First-principles data

AsSb2P3 (space group Cm) by rev-vdW-DF2 → enthalpy of mixing ΔH_mix from the Cm end members AsP5 and AsSb5 53.27 meV/atom